Computed values

- orthorhombic cesium tetrathiomolybdate (Cs2MoS4) in Pnma, (001) surface plane, Cs termination above 2 S: r2SCAN+rVV10 out-of-plane displacement of outer cesium atoms (positive away from the slab centre) 0.04 Å
- orthorhombic CrPZr in Pnma, (001) surface plane, Zr termination above P: r²SCAN out-of-plane displacement of outer zirconium atoms (positive away from the slab centre) -0.11 Å
- MgRu2O6 in P42/mnm, (100) surface, ending in 2 O over O: r²SCAN out-of-plane displacement of outer oxygen atoms (positive away from the slab centre) 0.15 Å
- NbSe5 in Cmcm, (021) surface, ending in half a plane of Se over half a plane of Se and Se: r2SCAN+rVV10 out-of-plane displacement of outer selenium atoms (positive away from the slab centre) -0.09 Å
- tetragonal SbTaZr in I4/mmm, (001) surface plane, Zr termination above Sb: r²SCAN out-of-plane displacement of outer zirconium atoms (positive away from the slab centre) -0.21 Å
- 1T-hafnium disulfide, (0001) surface plane, S termination above Hf: r2SCAN+rVV10 out-of-plane displacement of outer sulfur atoms (positive away from the slab centre) 0.00 Å
- orthorhombic La4LiNiO8 in Cmmm, (010) surface plane, 2 O termination above 2 La: r2SCAN+U out-of-plane displacement of outer oxygen atoms (positive away from the slab centre) -0.05 Å
- orthorhombic Ga2Sc in Imma, (011) surface plane, Ga termination above ScGa: r²SCAN out-of-plane displacement of outer gallium atoms (positive away from the slab centre) -0.21 Å
- orthorhombic rubidium tetrathiotungstate (Rb2WS4) in Pnma, (101) surface plane, 2 S termination above Rb: r2SCAN+rVV10 out-of-plane displacement of outer sulfur atoms (positive away from the slab centre) -0.05 Å
- orthorhombic La3Ni3Zn in Cmcm, (100) surface plane, La3Ni3Zn termination above La3Ni3Zn: r²SCAN out-of-plane displacement of outer lanthanum atoms (positive away from the slab centre) 0.16 Å, out-of-plane displacement of outer nickel atoms (positive away from the slab centre) -0.34 Å, out-of-plane displacement of outer zinc atoms (positive away from the slab centre) -0.12 Å
- monoclinic MnNbO4 in C2/m, (100) surface plane, O termination above Nb: r2SCAN+U out-of-plane displacement of outer oxygen atoms (positive away from the slab centre) -0.34 Å
- orthorhombic cesium thiocyanate (CsSCN) in Pnma, (100) surface plane, S termination above CsC: r2SCAN+rVV10 out-of-plane displacement of outer sulfur atoms (positive away from the slab centre) -0.04 Å
- hexagonal AlCe3S7V in P63, (10-10) surface plane, S termination above S and Ce: r²SCAN out-of-plane displacement of outer sulfur atoms (positive away from the slab centre) -0.24 Å
- tetragonal O4RuSr in I41/a, (001) surface plane, 2 O termination above SrRu: r²SCAN out-of-plane displacement of outer oxygen atoms (positive away from the slab centre) -0.06 Å
- orthorhombic HfSiW in Pnma, (001) surface plane, Hf termination above Si: r²SCAN out-of-plane displacement of outer hafnium atoms (positive away from the slab centre) -0.14 Å
- Sc6Ga2O in Fm-3m, (111) surface, ending in half a plane of O over Sc3Ga: r²SCAN out-of-plane displacement of outer oxygen atoms (positive away from the slab centre) -0.30 Å